With r2SCAN, we obtain for Ca2B6O11 in P21/c a crystallographic density D_x of 2.89 g/cm³, a formation energy with respect to competing phases of -10 meV per atom and a cohesive energy of the solid of 6.68 eV/atom.
Calculations on Zr2SnB in P63/mmc with r2SCAN+rVV10 yield a crystallographic density D_x of 6.73 g/cm³, a formation energy with respect to competing phases of 167 meV per atom, a cohesive energy of the solid of 6.12 eV/atom and an electronic DOS g(E_F) of 0.26 per eV per atom.
Calculations on NiTa₂Se₅ in C2/c, monoclinic with r2SCAN+rVV10 yield a crystallographic density D_x of 7.64 g/cm³, a formation energy with respect to competing phases of -26 meV per atom, a cohesive energy of the solid of 5.22 eV/atom and an electronic DOS g(E_F) of 0.07 per eV per atom.
With PBE+D3, we obtain for ZrNbI4 in Cm a crystallographic density D_x of 6.41 g/cm³ and an electronic DOS g(E_F) of 0.14 per eV per atom.
With r2SCAN, we obtain for Li₈Tc in R3̄, rhombohedral a crystallographic density D_x of 1.56 g/cm³, a formation energy with respect to competing phases of 258 meV per atom, a cohesive energy of the solid of 1.84 eV/atom and an electronic DOS g(E_F) of 0.24 per eV per atom.
Calculations on SrAl₂O₄ in I4̄, tetragonal with r2SCAN yield a crystallographic density D_x of 3.34 g/cm³ and a cohesive energy of the solid of 6.17 eV/atom.
Calculations on BeCN₂ in Pc, monoclinic with r2SCAN yield a crystallographic density D_x of 2.19 g/cm³, a formation energy with respect to competing phases of -77 meV per atom and a cohesive energy of the solid of 5.84 eV/atom.
Calculations on BaAuTlPb2 in I4mm with r2SCAN yield a crystallographic density D_x of 10.14 g/cm³, a formation energy with respect to competing phases of -3 meV per atom, a cohesive energy of the solid of 3.10 eV/atom and an electronic DOS g(E_F) of 0.41 per eV per atom.